When FeVOF5 [P31] is calculated with PBE+U, the atomic volume is 13.7 Å³/atom.
We ran PBE+D3(BJ) on NbMoS4 [P-6m2] and found that its atomic volume is 17.9 Å³/atom.